Computed values

Crystal & Symmetry & Functional & Result \\
\hline
IrTe$_{2}$Br & R3m & r2SCAN + spin-orbit coupling & SOC-induced valence-band spin splitting 0.00 meV; conduction-band spin splitting Δ$_{c}$ 60 meV; k-linear conduction-band spin-splitting coefficient 0.47 eV Å \\
EuDyPd$_{2}$In$_{4}$ & Amm2 & r²SCAN & closest Pd–In contact distance 2.76 Å; closest Dy–Pd contact distance 2.97 Å; closest Eu–Pd contact distance 2.97 Å \\
CaZr2Zn9 & R-3m & r²SCAN & ρλ along the worst axis 16.7 ×10⁻¹⁶ Ω m²; spin polarisation of the current -13 % \\
BaBeTiO$_{4}$ & Cm & r²SCAN & formation energy relative to the convex hull 72 meV per atom; crystal binding energy relative to isolated atoms 6.34 eV/atom; theoretical density 4.02 g/cm³ \\
C4H13Cl2N5O2 & C2/c & r2SCAN+rVV10 & C46 3.9 GPa \\
Rb$_{2}$AsCl$_{5}$ & I4mm & r2SCAN+rVV10 & As NQCC (absolute value) 79.8 MHz; highest As NQR frequency 39.9 MHz \\
KCaCuF$_{6}$ & Imma & r²SCAN & c-axis hole mass m$_{h}$,c 2.7 m_e; a-axis hole mass m$_{h}$,a 4.2 m_e \\
hexagonal YMn₄B & P6/mmm & r²SCAN & average interband ε₂ between 800 and 2500 nm 34 \\
C$_{18}$H$_{28}$MnN$_{6}$O$_{2}$S$_{2}$ & P$\bar{1}$ & r2SCAN+rVV10 & Θ$_{CW}$ -1.3 K \\
Fe$_{2}$RhO$_{6}$ & P4$_{2}$/mnm & r2SCAN+U & closest Rh–O contact distance 1.90 Å; closest Fe–O contact distance 1.93 Å \\
AgZnPO$_{4}$ & I$\bar{4}$ & r²SCAN & C16 0.1 GPa \\
Ba2IrAu3Sn4 & P-4m2 & r²SCAN & density of electronic states at ε$_{F}$ 0.54 per eV per atom \\
NaPbBrF$_{2}$ & P4mm & r2SCAN + spin-orbit coupling & SOC-induced valence-band spin splitting 170 meV; conduction-band spin splitting Δ$_{c}$ 8 meV; k-linear conduction-band spin-splitting coefficient 0.26 eV Å \\
SrZnOS & Cmcm & r2SCAN shifted to the HSE06 gap & a-axis refractive index at 589 nm 2.27; index of refraction for b-polarized light (589 nm) 2.19; refractive index along the c axis at 589 nm 2.10 \\
Y$_{6}$Pd$_{2}$O & P2$_{1}$/c & r²SCAN & Y 4d projected DOS at the Fermi level (states/eV per Y atom) 1.00; Pd 4d projected DOS at the Fermi level (states/eV per Pd atom) 0.14; O 2p projected DOS at the Fermi level (states/eV per O atom) 0.033 \\
Sr$_{3}$NiIn$_{3}$ & C2/m & r²SCAN & ρλ along the worst axis 77.3 ×10⁻¹⁶ Ω m² \\